Simulation summary

[r2SCAN+rVV10] Fm-3m Au(100) on P-6m2 InSe(0001) (remark: this method failed a lab check: work of separation): separation work = 0.59 J m⁻²
[r2SCAN+rVV10] cubic YZn(110)/tetragonal AlInAs2(100) [zincblende (110)] stack: shortest interatomic distance across the interface = 2.72 angstrom, interface dipole Δ = -0.59 eV
[r2SCAN+rVV10] cubic ScAl3(111)/monoclinic HfZrO4(102) [ferroelectric hafnia (210)] stack: shortest interatomic distance across the interface = 1.88 angstrom, interface dipole Δ = 0.94 eV
[r2SCAN+rVV10 with HSE06 band edges] Pt(001) on SnO(001) (litharge structure): n-SBH = 0.18 eV
[r2SCAN with hybrid band edges] Ho0.6Al0.4O1.5 on a 3C-SiC substrate (remark: a learned potential made the glass; this method failed its lab check; 4f levels left out): conduction-band offset ΔEc (Ho0.6Al0.4O1.5 relative to 3C-SiC) = 2.908 eV, valence-band offset ΔEv (barrier for holes) = 1.012 eV
[r2SCAN with HSE06 band edges] Ir/GaN(000-1) (remark: this method failed its lab check): n-SBH = 0.66 eV, p-SBH = 2.50 eV [expt.: Ir on GaN: Schottky barrier for electrons 1.12 eV]
[r2SCAN+rVV10] P21/m ZrSe3(001) on F-43m BAs(110): separation work = 0.44 J m⁻², shortest interatomic distance across the interface = 2.01 angstrom, interface dipole Δ = -0.11 eV
[r2SCAN+rVV10 with HSE06 band edges] cubic GaN(110)/tetragonal Ca4Sb2O(001): valence band discontinuity ΔEv (positive if higher in GaN) = -1.81 eV, conduction band discontinuity ΔEc (positive if higher in GaN) = -0.17 eV